formula & system & method & number of gauche defects in the chains [per cell] & avg. no. of bonds to substrate [per molecule] & mean bonding distance between oxygen in the molecule and copper in the surface [Å] \\
\hline
bare Cu(111) substrate & ordered monolayer of the phosphonic acid C18H39O3P (R-PO(OH)2 → RPO3H* + ½ H2, R = octadecyl), grafting density 4.55 molecules/nm², 1 per simulation cell & rev-vdW-DF2 & 0 & 2 & 2.06 \\